Simulation summary

Compound  Case  Method  Remark  E_ads of the reactant prior to reaction (more negative = stronger binding) [eV]  Reaction energy ΔE = E(separated products) − E(separated reactants) [eV]  Reaction energy from the separated reactants to the adsorbed products, before desorption [eV]  Energy of the desorbed gaseous product relative to its adsorbed state [eV]
Si(111), with one H on each top Si atom  etch step (*Si)SiH2Cl + H2O(g) → *SiH + SiH2Cl(OH)(g) (H2O breaking the last Si-Si back bond), 1.15 nm² cell  ωB97M-V//r2SCAN+rVV10 with a CCSD(T) cluster correction  not checked against measurements  -0.20  -0.65  -0.88  0.23